Simulation summary

(3 1 0)-oriented manganese disilicide surface [#64] by r2SCAN -> work function Φ 4.5 eV
(0001)-oriented Pd<sub>2</sub>STe<sub>3</sub> surface [#194] by r2SCAN+rVV10 -> work function Φ 5.0 eV